We ran r²SCAN on triclinic K2Co2Si2O9 (space group P-1) and found that its max. atomic moment is 2.71 μB, its saturation magnetic polarisation Js is 0.00 T and its lowest energy among non-FM spin configurations, referenced to FM is -40.7 meV per magnetic atom.
We ran r²SCAN on rhombohedral Nb3U (space group R-3m) (remark: the magnetic order is undecided) and found that its max. atomic moment is 1.34 μB, its saturation magnetic polarisation Js is 0.06 T, its absolute value of the spin polarization at EF is 1 % and its lowest energy among non-FM spin configurations, referenced to FM is 0.0 meV per magnetic atom.
When triclinic Fe2Se3O9 (space group P1) is calculated with r2SCAN+U+rVV10, the max. atomic moment is 3.90 μB, the saturation magnetic polarisation Js is 0.00 T and the lowest energy among non-FM spin configurations, referenced to FM is -20.5 meV per magnetic atom.
When AgHgCl4 (space group P21/c) is calculated with r2SCAN+rVV10, the max. atomic moment is 0.37 μB, the saturation magnetic polarisation Js is 0.00 T and the lowest energy among non-FM spin configurations, referenced to FM is -16 meV per magnetic atom.
When monoclinic VCuBiO6 (space group P21/m) is calculated with r2SCAN+rVV10 (remark: the magnetic order is undecided), the max. atomic moment is 0.47 μB, the saturation magnetic polarisation Js is 0.10 T, the absolute value of the spin polarization at EF is 41 % and the lowest energy among non-FM spin configurations, referenced to FM is 0.0 meV per magnetic atom.
When rhombohedral V3Sn2S6 (space group R-3) is calculated with r²SCAN, the max. atomic moment is 2.30 μB, the saturation magnetic polarisation Js is 0.00 T and the lowest energy among non-FM spin configurations, referenced to FM is -109 meV per magnetic atom.
When hexagonal Fe3Mn8Nb2Hf5Sc (space group P-6m2) is calculated with r²SCAN, the max. atomic moment is 3.08 μB, the saturation magnetic polarisation Js is 0.18 T, the absolute value of the spin polarization at EF is 15 % and the lowest energy among non-FM spin configurations, referenced to FM is -119 meV per magnetic atom.
We ran r2SCAN+rVV10 on InAlNbSe5 (space group P-1) (remark: the magnetic order is undecided) and found that its max. atomic moment is 0.56 μB, its saturation magnetic polarisation Js is 0.05 T and its absolute value of the spin polarization at EF is 58 %.
We ran r2SCAN+rVV10 on trigonal AlMn3MoAs4 (space group P3m1) (remark: the magnetic order is undecided) and found that its max. atomic moment is 4.24 μB, its saturation magnetic polarisation Js is 0.78 T, its absolute value of the spin polarization at EF is 11 % and its lowest energy among non-FM spin configurations, referenced to FM is 0.0 meV per magnetic atom.
When orthorhombic Os3Fe6ScY2B6 (space group C222) is calculated with r²SCAN, the max. atomic moment is 2.39 μB, the saturation magnetic polarisation Js is 0.21 T, the absolute value of the spin polarization at EF is 17 % and the lowest energy among non-FM spin configurations, referenced to FM is -17 meV per magnetic atom.
We ran r2SCAN+rVV10 on trigonal Ti2ZnGeS6 (space group P-3m1) and found that its max. atomic moment is 0.53 μB, its saturation magnetic polarisation Js is 0.00 T, its absolute value of the spin polarization at EF is 0.00 % and its lowest energy among non-FM spin configurations, referenced to FM is -5 meV per magnetic atom.
When hexagonal Rh3Ru4Co (space group P-6m2) is calculated with r²SCAN, the max. atomic moment is 1.94 μB, the saturation magnetic polarisation Js is 0.00 T, the absolute value of the spin polarization at EF is 0.00 % and the lowest energy among non-FM spin configurations, referenced to FM is -17 meV per magnetic atom.
When triclinic Ge3MoO6 (space group P-1) is calculated with r2SCAN+U, the max. atomic moment is 1.65 μB and the saturation magnetic polarisation Js is 0.00 T.
When orthorhombic RhFeO3 (space group Pna21) is calculated with r2SCAN+U, the max. atomic moment is 3.88 μB, the saturation magnetic polarisation Js is 0.00 T and the lowest energy among non-FM spin configurations, referenced to FM is -115 meV per magnetic atom.
We ran r2SCAN+rVV10 on monoclinic SnMnBi2S6 (space group C2/m) and found that its max. atomic moment is 4.22 μB, its saturation magnetic polarisation Js is 0.00 T and its lowest energy among non-FM spin configurations, referenced to FM is -15 meV per magnetic atom.
When trigonal Gd2Ca2O5 (space group P-3) is calculated with r²SCAN, the max. atomic moment is 6.86 μB, the saturation magnetic polarisation Js is 0.00 T and the lowest energy among non-FM spin configurations, referenced to FM is -3 meV per magnetic atom.